DFT results

Calculations on a bilayer of α-In2Se3 (fourfold side up) on α-In2Se3 (fourfold side down) midway between AbBcA BaCcB and AbBcA CbAaC stacking (at -4% biaxial strain, sites lettered from the bottom, anions in capitals) with rev-vdW-DF2 (remark: not checked against measurements; a layer's own planes slip at some shifts, so it may keep its form only by symmetry; sensitive to the choice of valence shells) yield a ΔE vs. AbBcA BaCcB stacking of 18.33 meV per unit cell and an interlayer distance between facing atomic planes of 3.138 Å.